First-principles data

bare Ru(0001) slab, surface Ru atom (bonded to 9 Ru, and to S of the adsorbate; 0.1 Å above the adsorbate-free surface's top heavy atom; one of 2 alike) beside intact adsorbed MeSH, surface concentration Γ = 0.99 nm⁻² | r2SCAN+rVV10 (remark: at best metastable, as a reacted form is lower) | Ru-Ru bond length (min) 2.62 Å | d_max(Ru–Ru) 2.76 Å | Ru–S bond length to the adsorbate 2.31 Å